We ran HSE06 hybrid DFT on the Cd_Ga-Fe_Ga complex in wurtzite GaN (space group P6₃mc) (charge 0, spin 2, about C1 symmetry, nucleus: Ga with 4 N at 1.93 to 1.96 Å, 3.23 Å from the atom with the most spin) and found that its CQ(⁶⁹Ga) is 15.2 MHz, its quadrupolar asymmetry parameter ηQ is 0.20, its ∫(ρ↑ − ρ↓) dV over the atom's Voronoi cell is 0.015 electrons, its Ns↑ − Ns↓ in the atom's PAW sphere is 0.005 electrons, its site-projected net spin of p character (PAW sphere) is 0.013 electrons and its atomic d spin population ρd (PAW sphere) is -0.001 electrons.